DFT results

MnP-type NiGe by PBEsol → density of states within about 0.2 eV of the Fermi level 0.304 states/eV per atom
ordered Sn0.375Si0.125Ge0.5 (space group #156), +0.5% biaxial strain in the (0001) plane by PBE+D3+SOC → density of states within about 0.2 eV of the Fermi level 0.081 states/eV per atom
Ge2 Lu1 Mg1 Sc1 (space group #65), on the lattice of MgCeLuGe2 by PBEsol → density of states within about 0.2 eV of the Fermi level 0.320 states/eV per atom
L12 MnNi3 by LDA → density of states within about 0.2 eV of the Fermi level 1.253 states/eV per atom, spin polarisation near the Fermi level 26.01 %, largest spin moment on one atom 2.685 μB; vs experiment: ordered moment 3.2 μB (for Mn, ordered alloy)